Simulation summary

HfPtSe2Te2 [Pm], -4.5% (100) biaxial strain by PBE+D3(BJ) => maximum first-shell Pt–neighbour separation r_max 2.782 angstrom, ε_zz (z normal to the (100) plane) 5.366 %
PtPdSi2 [Pmc21], +1% (001) biaxial strain by PBEsol => maximum first-shell Pt–neighbour separation r_max 2.927 angstrom, ε_zz (z normal to the (001) plane) -0.869 %
Pt3IrSi4 [Pm], -1.5% (001) biaxial strain by PBE => maximum first-shell Pt–neighbour separation r_max 2.971 angstrom, ε_zz (z normal to the (001) plane) 1.386 %
W3Ta3PtAg [Pmmm], -1.5% (001) biaxial strain by r2SCAN => maximum first-shell Pt–neighbour separation r_max 3.382 angstrom, ε_zz (z normal to the (001) plane) 1.571 %
HfPtSi2 [Pmn21], -3.6% (001) biaxial strain by PBE => maximum first-shell Pt–neighbour separation r_max 2.840 angstrom, ε_zz (z normal to the (001) plane) 5.271 %
Pt2GeSi [Pmc21] by PBE => maximum first-shell Pt–neighbour separation r_max 2.986 angstrom
ZrPtS4 [P2/m], -3% uniaxial strain along [010] by PBE+D3(BJ) => maximum first-shell Pt–neighbour separation r_max 2.446 angstrom, mean strain normal to the load axis 0.920 %
IrPtSi2 [Pmn21], -2.25% uniaxial strain parallel to [010] by PBEsol => maximum first-shell Pt–neighbour separation r_max 3.001 angstrom, mean strain normal to the load axis 0.612 %
Ir2PtPdSi4 [Pm], +1.6% biaxial strain in the (001) plane by r2SCAN => maximum first-shell Pt–neighbour separation r_max 2.984 angstrom, ε_zz (z normal to the (001) plane) -1.323 %
Co2PtNiGe8 [C2/m], +0.8% biaxial strain in the (001) plane by r2SCAN => maximum first-shell Pt–neighbour separation r_max 2.620 angstrom, ε_zz (z normal to the (001) plane) -0.882 %
FeB-type YPt [Pnma] by r2SCAN => maximum first-shell Pt–neighbour separation r_max 3.029 angstrom
Fe2Pt3Ni3 [Cmmm] by PBE => maximum first-shell Pt–neighbour separation r_max 2.695 angstrom
MnCoPtNi [Pmmm], +1.5% (001) biaxial strain by PBEsol => maximum first-shell Pt–neighbour separation r_max 2.583 angstrom
Pt2Pd2GeSi3 [Pm], -1.5% uniaxial strain along [001] by r2SCAN => maximum first-shell Pt–neighbour separation r_max 3.048 angstrom, mean strain normal to the load axis 0.542 %
PtNi3Si4 [Pm], +1.5% uniaxial strain parallel to [010] by PBE => maximum first-shell Pt–neighbour separation r_max 2.799 angstrom, mean strain normal to the load axis -0.593 %
PtCu4 [Immm], +1.6% biaxial strain in the (001) plane by PBEsol => maximum first-shell Pt–neighbour separation r_max 2.707 angstrom, ε_zz (z normal to the (001) plane) -1.455 %
PtNi3Ge4 [Pm], +0.5% (100) biaxial strain by PBE => maximum first-shell Pt–neighbour separation r_max 2.936 angstrom, ε_zz (z normal to the (100) plane) -0.505 %
PdPtGeSi [Pm], pressurized to 10 GPa by PBE => maximum first-shell Pt–neighbour separation r_max 3.024 angstrom, volumetric change -5.809 %
CoPt2PdSi4 [Pm], -2% biaxial strain in the (100) plane by PBE => maximum first-shell Pt–neighbour separation r_max 2.883 angstrom, ε_zz (z normal to the (100) plane) 1.915 %
Pd2NiPtGe4 [Pm], -1.6% (001) biaxial strain by PBEsol => maximum first-shell Pt–neighbour separation r_max 2.960 angstrom, ε_zz (z normal to the (001) plane) 1.969 %
Pt3PdSi4 [Pm], +1.5% uniaxial strain parallel to [100] by PBEsol => maximum first-shell Pt–neighbour separation r_max 2.913 angstrom, mean strain normal to the load axis -0.509 %
PtPdGe2 [Pmc21], +3% uniaxial strain parallel to [001] by PBEsol => maximum first-shell Pt–neighbour separation r_max 3.047 angstrom, mean strain normal to the load axis -1.142 %
MnFePtNi [Pmmm] by LDA => maximum first-shell Pt–neighbour separation r_max 2.562 angstrom
CoPtGeSi [P21], +1.2% uniaxial strain parallel to [100] by PBE => maximum first-shell Pt–neighbour separation r_max 2.953 angstrom, mean strain normal to the load axis -0.552 %